DFT results

Formula & Method & Remark & Result \\
\hline
melt-quenched amorphous 50SiO$_{2}$-25TiO$_{2}$-25ZrO$_{2}$ (mol%) & r²SCAN+rVV10 & a learned potential made the glass & mass density (ρ) 3.312 g/cm³; tensile modulus 82.2 GPa; average coordination number of the cations 4.70; average distance between bonded atoms 1.836 Å; formation energy E$_{f}$ -3.18 eV atom⁻¹ \\
amorphous Ta35Ti26Zr22La17 oxide & r²SCAN+rVV10 & a learned potential made the glass & mass density (ρ) 6.296 g/cm³; tensile modulus 110 GPa; average coordination number of the cations 6.23; average distance between bonded atoms 2.116 Å; formation energy E$_{f}$ -3.38 eV atom⁻¹ \\
melt-quenched amorphous SiO$_{0.938}$N$_{0.708}$ & r²SCAN+rVV10 & a learned potential made the glass & mass density (ρ) 2.650 g/cm³; tensile modulus 144 GPa; average coordination number of the cations 3.98; average distance between bonded atoms 1.685 Å; formation energy E$_{f}$ -2.02 eV atom⁻¹ \\
melt-quenched amorphous 66.7PbO-28.7Bi$_{2}$O$_{3}$-4.7Nb$_{2}$O$_{5}$ (mol%) & r²SCAN+rVV10 & a learned potential made the glass & mass density (ρ) 8.119 g/cm³; tensile modulus 33.3 GPa; average coordination number of the cations 4.44; average distance between bonded atoms 2.253 Å; formation energy E$_{f}$ -1.41 eV atom⁻¹ \\
amorphous W69B22Si9 & r2SCAN & a learned potential made the glass & mass density (ρ) 15.99 g/cm³; mean coordination number ⟨r⟩ 11.9; average distance between bonded atoms 2.697 Å; formation energy E$_{f}$ 0.108 eV atom⁻¹ \\
amorphous Ti54Nb26Bi20 oxide & r²SCAN+rVV10 & a learned potential made the glass & mass density (ρ) 5.203 g/cm³; tensile modulus 88.3 GPa; average coordination number of the cations 5.72; average distance between bonded atoms 2.032 Å; formation energy E$_{f}$ -2.85 eV atom⁻¹ \\
amorphous Si68B22P10 oxide & r²SCAN+rVV10 & a learned potential made the glass & mass density (ρ) 2.141 g/cm³; tensile modulus 50.6 GPa; average coordination number of the cations 3.79; average distance between bonded atoms 1.569 Å; formation energy E$_{f}$ -2.79 eV atom⁻¹ \\
amorphous In59Si28Ga13 oxide & r²SCAN+rVV10 & a learned potential made the glass & mass density (ρ) 5.371 g/cm³; tensile modulus 80.3 GPa; average coordination number of the cations 5.02; average distance between bonded atoms 2.006 Å; formation energy E$_{f}$ -2.17 eV atom⁻¹ \\
melt-quenched amorphous 57.1SiO$_{2}$-21.4Al$_{2}$O$_{3}$-21.4P$_{2}$O$_{5}$ (mol%) & r²SCAN+rVV10 & a learned potential made the glass & mass density (ρ) 2.465 g/cm³; tensile modulus 74.1 GPa; average coordination number of the cations 4.07; average distance between bonded atoms 1.639 Å; formation energy E$_{f}$ -2.83 eV atom⁻¹ \\
a-Cu$_{73}$La$_{16}$Ni$_{11}$ & r2SCAN & a learned potential made the glass & mass density (ρ) 8.083 g/cm³; average distance between bonded atoms 2.755 Å; formation energy E$_{f}$ -0.0561 eV atom⁻¹ \\
melt-quenched amorphous Ge$_{47}$Sb$_{13}$Se$_{40}$ & r²SCAN+rVV10 & a learned potential made the glass & mass density (ρ) 5.033 g/cm³; tensile modulus 34.7 GPa; mean coordination number ⟨r⟩ 3.11; average distance between bonded atoms 2.528 Å; formation energy E$_{f}$ -0.0518 eV atom⁻¹ \\
melt-quenched amorphous 70.1SiO$_{2}$-26Y$_{2}$O$_{3}$-3.9B$_{2}$O$_{3}$ (mol%) & r²SCAN+rVV10 & a learned potential made the glass & mass density (ρ) 3.567 g/cm³; tensile modulus 79.4 GPa; average coordination number of the cations 4.91; average distance between bonded atoms 1.974 Å; formation energy E$_{f}$ -3.31 eV atom⁻¹ \\